When Ti₅SnP₆ [C2/m] is calculated with SevenNet-0 (machine-learned potential), the bulk modulus is 100 GPa.
We ran PBEsol on KBaPbNbO₆ [F4̄3m] and found that its bulk modulus is 145 GPa.
We ran MACE-MPA-0 (machine-learned potential) on HgNO₃ [R3m] (remark: doubtful: it relaxed to a cell whose proportions differ from the given one's by over 8%) and found that its bulk modulus is 20 GPa.
When YScTa₂O₈ [P2] is calculated with MACE-MPA-0 (machine-learned potential), the bulk modulus is 145 GPa.
When FeCoNi2Si8 [Cm] is calculated with SevenNet-0 (machine-learned potential), the bulk modulus is 144 GPa.
When antiperovskite Fe₃AlC is calculated with PET-OMat-S (machine-learned potential), the bulk modulus is 217 GPa.
We ran PBE on zinc-blende GaAs [F-43m] and found that its bulk modulus is 60 GPa. In the lab, it shows a bulk modulus of 75.5 GPa (zincblende, 300 K).
We ran PBEsol on Sc2AlN3 [P-3m1] and found that its bulk modulus is 225 GPa.